DFT results

When interstitial N paired with Co substituting for Cu in copper (Cu) [Fm-3m] (supercell with 108 lattice sites) is calculated with RPBE on rescaled r²SCAN geometries (remark: not checked against measurements; the functionals find different magnetic states; only an order of magnitude, with no vibrational entropy), the log10 of the equilibrium association constant K = [XY]/([X][Y]) in dilute solution at 100 °C (pair and free-solute concentrations per host atom) is 9.6 and the log10 of the equilibrium association constant K = [XY]/([X][Y]) in dilute solution at 400 °C (pair and free-solute concentrations per host atom) is 5.7.
We ran r²SCAN-D4/SMD//B3LYP-D4 on H3O⁺-assisted cleavage of the Si-H bond of Si(OH)3-H by HF in aqueous solution (associative route in 1 M pre-associated etchant with 3 extra explicit solvent waters) (remark: this method missed its lab check) and found that its Gibbs free energy of the reactant complex relative to the separated reactants at 25 °C is 20.2 kJ mol⁻¹, its relative Gibbs energy of TS1 (Si-F bond forming and H transfer, 25 °C, separated reactants taken as zero) is 59.9 kJ mol⁻¹, its free energy ΔG of the reaction intermediate referenced to infinitely separated reactants (adduct, 25 °C) is 41.1 kJ mol⁻¹, its ΔG(TS2, Si–H cleavage + H transfer) vs. separated reactants at 25 °C is 57.9 kJ mol⁻¹ and its Gibbs free energy of the product complex relative to the separated reactants at 25 °C is -89.4 kJ mol⁻¹.
When the 13 O atoms (those within 4 Å of the defect) at an O vacancy (charge +2; the missing O was bonded to 3 In and 1 Zn; nearest metals Zn at 2.0 Å, In at 2.2 Å, In at 2.6 Å, Zn at 2.8 Å and In at 3.2 Å) in amorphous indium gallium zinc oxide with an atomic ratio of In:Ga:Zn = 2:1:2 is calculated with r2SCAN (remark: not checked against measurements; a learned potential made the glass; without the cell's charged background, about 0.2 eV higher per unit of positive charge), the mean initial-state chemical shift in O 1s binding energy with respect to the same sites in the defect-free host is -0.01 eV.
When a Ga atom (neighbours O at 1.85, 1.91, 1.99, 2.00 and 2.02 Å; nearest metal In at 3.04 Å; 2.62 Å from the defect) at interstitial H (charge +1; as a hydroxyl; nearest metals In at 2.6 Å, In at 2.6 Å, Ga at 2.6 Å, Ga at 2.7 Å and In at 3.0 Å) in amorphous In-Ga-Zn oxide (In:Ga:Zn = 3:2:1) is calculated with r2SCAN (remark: not checked against measurements; a learned potential made the glass; without the cell's charged background, about 0.2 eV higher per unit of positive charge; with the core hole its sign may differ), the initial-state ΔBE(Ga 1s) vs. the Ga mean in the defect-free film is 0.07 eV and the initial-state ΔBE(Ga 1s) vs. the same atom without the defect is 0.51 eV.